| formula | case | method | remark | lattice thermal conductivity at 300 K (1e17 defects/cm³) [W/(m K)] | lattice thermal conductivity at 300 K (1e18 defects/cm³) [W/(m K)] | lattice thermal conductivity at 300 K (1e19 defects/cm³) [W/(m K)] | lattice thermal conductivity at 300 K (1e20 defects/cm³) [W/(m K)] |
|---|---|---|---|---|---|---|---|
| 4H-SiC | carbon-site bromine (Br<sub>C</sub>), 4H polytype, hexagonal (h) C site, charge +3, no free-carrier scattering, averaged over directions | HSE06 (partly with r²SCAN force constants) + T-matrix and Boltzmann transport | the same calculation in r2SCAN missed its lab check on dopants that give free carriers; the defect's scattering is probably a little low; from a small supercell, whose images affect the defect strongly | 467 | 438 | 333 | 173 |